* orthorhombic NaBeCrS3 in Cmcm: r²SCAN cell volume per atom 17 A^3/atom
* Ga4SnSb2Se in I-42m: r²SCAN+rVV10 average Bader charge of Ga 0.40 e, average Bader charge of Sn -0.03 e, average Bader charge of Sb -0.39 e, average Bader charge of Se -0.79 e